DFT results

Task: estimate the r2SCAN+U+rVV10 result for Fe9(OH)27·5H2O (P1).
Answer: atomic volume 7.9 Å³ per atom